Calculated properties

[r2SCAN] Ni12AlP3 (P4/mmm), -0.8% biaxial strain in the (100) plane: N(E) within ~0.4 eV of E_F = 0.725 states/eV per atom, ΔE vs. the undeformed cell = 1.316 meV atom⁻¹, mean in-plane normal stress in the tension-positive convention = -2.533 GPa
[PBEsol] In4NP2Sb (P3m1), P3m1 order with 40% unlike pairs: N(E) within ~0.4 eV of E_F = 0.129 states/eV per atom
[vdW-DF-C09] TiMo3Se6Te2 (Cm): N(E) within ~0.4 eV of E_F = 0.327 states/eV per atom
[PBEsol] Y3TiAl2O9 (P-3m1), at the lattice parameters of La3TiAl2O9: N(E) within ~0.4 eV of E_F = 0.340 states/eV per atom, near-E_F spin polarization = 37.55 %, maximum site-projected spin moment = 0.408 Bohr magnetons